PBEsol ΔSCF on r2SCAN+rVV10 geometries run on hydroxylated monoclinic HfO2 (-111) facet with 2.3 terminal OH and 2.3 μ-OH groups per nm², Ta atom (in C8H24N4Ta; bonded to 4 N, and to 2 O of the surface) of the adsorbed product of the step O-H* + Ta(NMe2)5 → O-Ta(NMe2)4* + HNMe2, θ = 0.76 nm⁻² (remark: not checked against measurements; the product may have lower forms; less sure for a transition metal in a compound) finished: Ta 4f7/2 binding-energy shift from the gas-phase Ta(NMe2)5 reference (Ta bonded to 5 N) = 0.72 eV
harmonic transition-state theory on r2SCAN+rVV10//rev-vdW-DF2 run on dissociation of adsorbed Si2H6 into 2 adsorbed SiH3 on the Si-terminated NbSi2(10-12) surface precovered with 13.7 Si per nm², supercell area of 1.53 nm² (remark: the same calculation in rev-vdW-DF2 missed its lab check on clean surfaces' barriers; the layer has a lower arrangement that the search missed) finished: log10 kf(200 °C) in s⁻¹ = 2.3, log10 kf(300 °C) in s⁻¹ = 3.9, log10 kf(400 °C) in s⁻¹ = 5.1, log10 of the backward rate constant in site⁻¹ s⁻¹ at 300 °C and unit coverages = -6.5, log10 of the reactive sticking probability at 300 °C = -7.7
DD-PBE0 on HSE06 geometries run on HfO4Zr in Pc, aluminum–tantalum defect pair (Al_Zr–Ta_Hf), polar orthorhombic phase, Hf and Zr in alternate (001) planes, charge +1, spin 1/2, about C1 symmetry, nucleus: Zr with 7 O at 2.04 to 2.30 Å, 3.67 Å from the atom with the most spin (remark: a lower, rearranged state exists) finished: atomic spin population (Voronoi partitioning) = -0.001 electrons
HSE run on SH-treated Ga dangling bond (N3 back-bonded) near the SiO2/GaN interface on the polar faces, Ga-face GaN(0001)/SiO2, interface no. 1, 0.7 Å on the GaN side (remark: one site in one model; the passivant also bonds to other atoms; its depth differs with its charge) finished: net magnetic moment (spin only) in charge state 0 = 0.00 μ_B
ωB97M-V//ωB97X-D3(BJ) run on gas-phase dissociative ionization e⁻ + MoO2H(iPr-amd) → Mo(O)H(iPr-amd)⁺ + O + 2 e⁻, iPr-amd: N,N'-diisopropylacetamidinato (remark: not checked against measurements) finished: thermodynamic threshold (T = 0 K) = 12.68 eV
r²SCAN run on non-crystalline In–Ga–Zn oxide with [In]:[Ga]:[Zn] = 2:1:2, In atom (bonded to 5 O; to 6 O without the defect; 2.13 Å from the defect) at an O vacancy (charge 0; the missing O was bonded to 3 In and 1 Zn; nearest metals In at 1.7 Å, Zn at 1.8 Å, In at 2.1 Å, In at 2.6 Å and Zn at 3.5 Å) (remark: such values missed their lab check, which had only other elements; a learned potential made the glass) finished: ¹¹⁵In nuclear quadrupole coupling constant (C_Q) = 201 MHz, electric field gradient asymmetry parameter = 0.36
LAK on r2SCAN geometries run on In2O3 (amorphous), In atom (bonded to 6 O; 2.74 Å from the defect) at interstitial H (charge +1; as a hydroxyl; nearest metals In at 2.6 Å, In at 2.7 Å, In at 2.7 Å, In at 2.9 Å and In at 2.9 Å) (remark: such values missed their lab check, which had only other elements; a learned potential made the glass) finished: ¹¹⁵In nuclear quadrupole coupling constant (C_Q) = -215 MHz
r²SCAN run on non-crystalline In–Ga–Zn oxide with [In]:[Ga]:[Zn] = 3:2:1, O atom (bonded to 2 In and 2 Ga; 3.76 Å from the defect) at interstitial H (charge +1; as a hydroxyl; nearest metals In at 2.5 Å, Zn at 2.5 Å, Zn at 2.8 Å, In at 2.9 Å and In at 3.0 Å) (remark: not checked against measurements; a learned potential made the glass; without the cell's charged background, about 0.2 eV higher per unit of positive charge; with the core hole its sign may differ) finished: O 1s BE shift (initial state only) vs. mean O BE of the defect-free film = 0.83 eV, initial-state O 1s core-level shift (CLS) from the same atom's binding energy in the pristine structure = 0.17 eV
r2SCAN with semicore states run on amorphous Ga-Zn oxide (Ga:Zn = 1:5), O atom (bonded to 1 Ga and 3 Zn at 1.82 to 2.07 Å), defect-free, quenched sample 5 (remark: such values missed their lab check; a learned potential made the glass) finished: NQCC C_Q for ¹⁷O = -2.92 MHz
GGA-PBEsol run on diffusion of silicon along the Σ3 (111)[1-10] symmetrical tilt grain boundary in face-centered cubic aluminum (remark: the same calculation in r2SCAN missed its lab check) finished: migration energy of the substitutional silicon–aluminum vacancy complex along [1-10] = 0.53 eV, migration energy of the substitutional silicon–aluminum vacancy complex along [11-2] = 0.53 eV, Em of the Si interstitial/interstitialcy along [1-10] = 0.20 eV, Em of the Si interstitial/interstitialcy along [11-2] = 0.20 eV
LC-ωPBE-D3(BJ)/SMD//B3LYP-D4 run on aqueous-phase reaction of F⁻ with Si(OH)3-SiH2F (Si cluster model) that breaks the Si-Si bond, with 3 extra explicit water molecules and 1 M etchant, via an associative route other than the lowest route identified (remark: this method missed its lab check) finished: free energy of activation ΔG_act (25 °C, max. rise from reactants or any prior minimum) = 70.5 kJ mol⁻¹
HSE run on β-Ga2O3 in C2/m, interstitial Cl, with the pure elements as reservoirs (remark: a lower state may be missing; not checked against measurements) finished: energy of formation for net charge +3 with the electron chemical potential at the VBM = 0.90 eV
r2SCAN with semicore states run on amorphous Ga-Zn oxide (Ga:Zn = 1:2), Zn atom (bonded to 5 O at 1.94 to 2.43 Å), defect-free, quenched sample 6 (remark: such values missed their lab check; a learned potential made the glass) finished: ⁶⁷Zn NQCC (C_Q) = 16.2 MHz
rev-vdW-DF2 run on adsorbate-free Cu(110) surface, ordered monolayer of the phosphonic acid C8H19O3P (R-PO(OH)2 → RPO3H* + ½ H2, R = octyl), coverage 3.19 molecules nm⁻², 2 per surface cell (remark: this kind of calculation missed its lab check) finished: monolayer thickness (top atom of the uncoated surface to top atom of the molecules, excluding H) = 9.0 Å
HSE06 ΔSCF on r2SCAN+rVV10 geometries run on Si0.5Ge0.5(100)-2×1 with 1 ML of Cl (one on every dimer atom), Cl atom (bonded to Si of the surface; Cl-surface Si 2.06 Å) of reacted Cl2 (split into 2 × Cl (on Si)), θ = 0.82 nm⁻² (remark: one random arrangement of the alloy; other products may be lower) finished: Cl 2p3/2 core ionization energy (relative to the vacuum level of the surface with no adsorbate, calibrated using one experimental peak) = 204.75 eV
optB88-vdW//rev-vdW-DF2 run on reaction AlCl3* → AlCl2* + Cl* on Al-terminated γ-TiAl(110) precovered with 17.5 Al per nm², supercell area of 1.37 nm² (remark: the same calculation in rev-vdW-DF2 missed its lab check on clean surfaces' barriers) finished: activation energy from the adsorbed reactant = 0.27 eV, ETS relative to the gas-phase reactant = -1.31 eV, ETS(covered) − ETS(clean), both relative to the gas phase = 0.46 eV
rev-vdW-DF2 run on the reaction CCHCH2CHC* + O* → CCHCHCHC* + OH* on Pt(111) (remark: not checked against measurements) finished: ΔEr (each adsorbed species calculated separately) = 0.15 eV
r²SCAN run on interstitial O atom in the vicinity of the a-HfO2/a-Al2O3 interface, in amorphous Al2O3, 5.5 Å away from interface 1, relaxed coordination 1 × Al + 1 × O in charge state +1 and 3 × Al in charge state -2 (remark: one site in one model; the glass itself may hold the carrier; not converged with the cell's size; the same calculation in HSE06 missed its lab check) finished: (0/-2) charge transition level above the VBM of amorphous HfO2 = 0.90 eV
RPBE on rescaled PBEsol geometries run on Co in P6_3/mmc, [0001]-oriented step edge on the (10-10) face, one-layer step derived from non-reconstructed vicinal (2-1-10), 3.7 Å terraces capped by a narrowly spaced plane pair, energetically preferred edge termination at the PBEsol level, its lowest-coordination site being Co with 7 nearest neighbors (remark: the same calculation in r2SCAN+rVV10 missed its lab check) finished: step formation energy E_step per unit cell along the step = 494 meV, step line energy = 121.4 meV/Å
r²SCAN run on defect complex of Fe_Ga and H near the interface of amorphous SiO2 on amorphous InGaZnO4, 2.6 angstroms inside the InGaZnO4 (amorphous) from interface 1 (remark: one site in one model; not checked against measurements) finished: Eb (positive if bound) vs. interstitial H 6.0 Å into amorphous InGaZnO4, EF at mid-gap of amorphous InGaZnO4 = 0.06 eV, binding energy (positive if bound) relative to interstitial H 6.0 Å into the amorphous InGaZnO4, Fermi level at the CBM of amorphous InGaZnO4 = 0.06 eV
HISS run on threefold-coordinated Si atom with one dangling bond and three O neighbours, near the interface between SiO2 and Si0.75Ge0.25(001) strained to the Si lattice, 3.6 Å into the amorphous SiO2 from interface 2, total charge 0, reaction: Si-H + H2S → Si-SH + H2 (remark: one path at one site in one model; not checked against measurements) finished: ΔEIS relative to a lone neutral passivated DB and H2S gas = 0.24 eV, energy of the activated complex (ref. charge-neutral passivated site alone and free H2S) = 2.27 eV
HSE06 on r2SCAN geometries run on amorphous In-Zn-O with In:Zn = 5:1, O atom (bonded to 4 In; 3.50 Å from the defect) at an O vacancy holding two H (charge +2; as one H on metal and a hydroxyl; the missing O was bonded to 2 In and 1 Zn; nearest metals Zn at 1.8 Å, In at 2.2 Å, In at 2.5 Å, In at 3.4 Å and In at 3.4 Å) (remark: such values missed their lab check; a learned potential made the glass) finished: NQCC C_Q for ¹⁷O = 3.88 MHz
CCSD(T)//ωB97X-D3(BJ) run on gas-phase dissociative electron attachment e⁻ + La(NMe2)2(OH) → La(NMe2)2⁻ + OH (remark: not checked against measurements) finished: thermodynamic threshold (T = 0 K) = 4.41 eV
HISS + one-dimensional multiphonon theory with HSE06 coupling run on α-Al2O3 in R-3c, lanthanum–vacancy defect pair (La_Al–V_O), net spin moment: 0 μB for charge 0, 1 μB for charge -1 (remark: such values missed their lab check badly, and real capture can be far faster) finished: direct nonradiative multiphonon electron capture cross section at room temperature, initial charge state 0 = 5.8e-17 cm²
rev-vdW-DF2 run on α-cristobalite SiO2(101) surface with 4.9 single silanol groups per nm², band of the O-H stretch of weakly hydrogen-bonded OH bonded to Si (the lower in wavenumber of 2 such; 2 modes per cell) at the reacting site after the step O-H* + RuCpEt(CO)2 → O-Ru(C5H5)(CO)2* + C2H6, 1.6 nm² surface cell (remark: such values missed their lab check in r2SCAN+rVV10; the product may have lower forms) finished: intensity-weighted centroid of the harmonic frequencies = 3607 cm-1
HSE06 on r2SCAN geometries run on amorphous In-Ga-O with In:Ga = 3:1, In atom (neighbours O at 2.06, 2.13, 2.16 and 2.19 Å; H at 1.87 Å; nearest metal Ga at 3.14 Å; 1.87 Å from the defect) at interstitial H (charge -1; as H on metal; nearest metals In at 1.9 Å, In at 2.0 Å, Ga at 2.7 Å, In at 3.2 Å and In at 3.2 Å) (remark: such values missed their lab check, which had only other elements; a learned potential made the glass; usually not the lowest form at this charge; includes a lasting rearrangement of the glass; the sign means little, as η is near 1) finished: ¹¹⁵In nuclear quadrupole coupling constant (C_Q) = 332 MHz, electric field gradient asymmetry parameter = 0.98
rev-vdW-DF2 run on Al(C2H5)2* + CuCl* → Al(C2H5)2Cl* + Cu* on Al/Cu-terminated η2-CuAl(001) (b < c < a setting) (remark: this method puts whole depositions too far uphill) finished: ΔEr (each adsorbed species calculated separately) = 0.05 eV
r2SCAN+rVV10 run on Sr-doped polar orthorhombic Hf0.5Zr0.5O2 (Pca2₁) with Sr on 3.12% of cation sites and charge-compensating vacancies on 1.56% of O sites, film orientation (001), biaxial strain -1%, one Zr16Hf15SrO63 SQS, switching path: uniform, via tetragonal finished: average anion displacement during polarization switching, measured against the cations = 0.541 Å, anion effective charge Z_eff averaged over its displacement = -2.01 e
r2SCAN on HSE06 geometries run on monoclinic ZrO2 in P21/c, Ga on Zr's site next to Si on Zr's site, charge 0, spin 1/2, about C1 symmetry, nucleus: Zr with 7 O at 2.06 to 2.22 Å, 2.22 Å from the atom with the most spin (remark: a lower, rearranged state exists; the isotropic part lacks core polarization; in a test radical the isotropic part was over 25% off the all-electron value) finished: axial hyperfine parameter b of ⁹¹Zr (defined by A∥ = a + 2b) = 0.69 MHz
r²SCAN run on amorphous Ga-Zn-O with Ga:Zn = 1:1, O atom (bonded to 3 Ga; 2.82 Å from the defect) at interstitial H (charge -1; as a hydroxyl; nearest metals Ga at 2.3 Å, Zn at 2.4 Å, Zn at 2.6 Å, Zn at 2.7 Å and Zn at 2.9 Å) (remark: such values missed their lab check; a learned potential made the glass; metals trap two of the electrons) finished: NQCC C_Q for ¹⁷O = 6.11 MHz, electric field gradient asymmetry parameter = 0.27
LAK on r2SCAN geometries run on non-crystalline In–Ga–Zn oxide with [In]:[Ga]:[Zn] = 5:1:3, Zn atom (bonded to 5 O at 1.97 to 2.27 Å), pristine structure from quench run 6 (remark: such values missed their lab check; a learned potential made the glass; the sign means little, as η is near 1) finished: ⁶⁷Zn NQCC (C_Q) = 18.8 MHz
r2SCAN-D4//ωB97X-D3(BJ) run on the reactant complex of the gas-phase ligand exchange AlH(CH3)2 + Si(CH3)3(N(CH3)2) → AlH(N(CH3)2)(CH3) + Si(CH3)4, singlet (remark: not checked against measurements) finished: enthalpy relative to the separated reactants at 298 K = -109.0 kJ mol⁻¹